DFT results

compound	symmetry	system	method	result	experiment
rocksalt AgF	-	spin polarization neglected	DFT-r2SCAN	energy of formation -1.1 eV per atom	AgF (Fm-3m): formation enthalpy -204.6 kJ/mol, or -1.06 eV/atom (298 K)
ordered Zr0.25Ti0.75	P63/mmc	(21-30) surface plane	DFT-PBEsol	surface energy 2.0 J/m²	-
GaSiO3	I41/a	-	r2SCAN, of the electrons alone, at long wavelengths	refractive index 1.659; birefringence 0.017	-
Co2AlSi	Fm-3m	(211) surface plane	DFT-r2SCAN	surface energy 2.4 J/m²	-
Cu15Te8	P3m1	-	r2SCAN+rVV10	shear modulus 27 GPa; Young's modulus 71 GPa	-
LuMn2Ga2C	P4/mmm	-	r2SCAN, with faces that a learned potential relaxed and DFT didn't	formation energy of a 5 nm particle, from slabs that a learned potential relaxed and DFT didn't -0.150 eV per atom	-
Ca7CdNb16O32	Cm	carriers: electrons	DFT-HSE06	least vertical distance from the electrons' band to the next, near its edge, in HSE06, up to 5 eV 0.55 eV	-
CaZrV2O8	C2/c	-	r2SCAN+rVV10	energy of formation -3.1 eV per atom	-